With DFT (r2SCAN), we obtain for a Mg₂Zn₃Te₅(100) slab (I4̄m2, #119) (film thickness 4.4 Å) an electron affinity of 3.02 eV. Calculations on the (11-20) surface of PbMn2O6 (P-31m) (4.9 Å film) with DFT (PBEsol) (remark: not the ground state) yield an electron affinity of 5.74 eV. With optPBE-vdW, we obtain for a NbVO₅(100) slab (P4/nmm, #129) (film thickness 13.5 Å) an electron affinity of 5.74 eV. With SG4, we obtain for a CdHg₃ZnSe₅(010) slab (Imm2, #44) (film thickness 8.5 Å) an electron affinity of 4.45 eV. Calculations on a (001)-cut slab of indium diiodide (thickness t ≈ 11 Å) with hybrid DFT (HSE06) yield an electron affinity of 3.82 eV. Calculations on substitutional P on the Se site (P_Se) in a sheet of HfPtS₃Se (dopant: P, 16.7%) with DFT (PBEsol) (remark: doubtful) yield an electron affinity of 5.53 eV. With DFT (PBEsol), we obtain for an Al₂PSb(112̄0) slab (R3m, #160) (film thickness 4.1 Å) an electron affinity of 3.83 eV. With hybrid DFT (HSE06), we obtain for the (111) surface plane of ceria (CeO₂) (Fm3̄m, #225) (film thickness 15.6 Å) an electron affinity of 3.68 eV. Experiment gives CeO2 (Fm-3m) an electron affinity of 4 eV (from conduction band minimum versus vacuum). Calculations on the (010) surface of lithium azide (LiN3) (C2/m) (8.2 Å film) with DFT (PBEsol) yield an electron affinity of 2.07 eV. With hybrid DFT (HSE06), we obtain for a (001) film of Ni4ZnO5 (about 7 Å thick ({110} on the underlying cubic axes)) (remark: not the ground state; doubtful) an electron affinity of 3.27 eV. Calculations on the (112̄0) surface plane of cesium hexafluoroiodate(V) (R3̄, #148) (film thickness 8.1 Å) with HISS yield an electron affinity of 2.74 eV. Calculations on a two-dimensional crystal of HfZr₃S₈ (R3̄m, #166) (layer count 1) with rev-vdW-DF2 yield an electron affinity of 5.46 eV. With DFT (r2SCAN), we obtain for a Tl₂PtCl₅Br(100) slab (I4mm, #107) (film thickness 10.4 Å) an electron affinity of 5.39 eV. With hybrid DFT (HSE06), we obtain for a (112̄0)-cut slab of ZnAlPS (film thickness ~13 Å, plane indexed on the ordered lattice, N replacing the outermost P atoms) an electron affinity of 3.16 eV. Calculations on an α-Zr₂N₂S(112̄0) slab (film thickness 5.4 Å) with HSE03 yield an electron affinity of 2.94 eV. With HISS+SOC, we obtain for a CsNa₂H₂F(010) slab (Immm, #71) (film thickness 4.6 Å) an electron affinity of 0.62 eV. With DFT (r2SCAN), we obtain for a La₂FePdO₆(112̄0) slab (R3̄, #148) (film thickness 8.5 Å) (remark: not the ground state) an electron affinity of 4.95 eV. With PBEsol+D3(BJ), we obtain for a CaMgS₂(001) slab (Cmcm, #63) (film thickness 10.9 Å) an electron affinity of 2.12 eV. With DFT (r2SCAN), we obtain for a BaRuV₂O₈(101̄0) slab (P3̄m1, #164) (film thickness 4.8 Å) an electron affinity of 5.08 eV. With DFT (r2SCAN), we obtain for a CaYAgS₃(001) slab (P2₁/m, #11) (film thickness 8.8 Å) an electron affinity of 3.64 eV. Calculations on a Cd₂ZnSe₃(112̄0) slab (P3m1, #156) (film thickness 6.3 Å) with DFT (PBEsol) yield an electron affinity of 4.06 eV. With DFT (PBEsol), we obtain for an yttrium(III) telluride(001) slab (Fddd, #70) (film thickness 6.4 Å) an electron affinity of 3.76 eV. With HSE06+D3, we obtain for a two-dimensional crystal of SnPtSSe₃ (Cm, #8) (layer count 1) (remark: doubtful) an electron affinity of 4.56 eV. With DFT (r2SCAN), we obtain for an Ag₄SiSe₄(010) slab (Cm, #8) (film thickness 8.8 Å) an electron affinity of 5.16 eV. Calculations on a Ga₂AlP₃(100) slab (C2, #5) (film thickness 5.8 Å) with DFT (LDA) yield an electron affinity of 5.20 eV. With r²SCAN+rVV10, we obtain for a Pb₆S₅Te(110) slab (P2/m, #10) (film thickness 3.7 Å) an electron affinity of 3.54 eV. Calculations on the (11-20) surface of CoAs2O6 (P-31m) (7.2 Å film) with DFT (r2SCAN) (remark: not the ground state) yield an electron affinity of 5.56 eV. Calculations on a two-dimensional crystal of Mn₂GeI₆ (P3̄1m, #162) (2 ML) with hybrid DFT (HSE06) (remark: not the ground state) yield an electron affinity of 2.85 eV. Calculations on a LiLa₂TaO₆(112̄0) slab (R3̄, #148) (film thickness 5.7 Å) with DFT (r2SCAN) yield an electron affinity of 1.88 eV. Calculations on a two-dimensional crystal of NbO₂I (Pnma, #62) (layer count 1) with TASK yield an electron affinity of 4.58 eV. With vdW-DF-C09, we obtain for a Ca₂PtO₄(100) slab (Pbam, #55) (film thickness 8.6 Å) an electron affinity of 3.46 eV. Calculations on a two-dimensional crystal of ReSeTe (P1̄, #2) (2 ML) with rev-vdW-DF2 yield an electron affinity of 3.94 eV.